* monoclinic ScAl$_2$N$_3$ (space group Cm): LDA formation energy -1.76 eV per atom
* orthorhombic CaSO$_4$ (space group Pmn2$_1$): PBEsol calculated widest gap near the Fermi level 5.881 eV, calculated gap between filled and empty levels 5.881 eV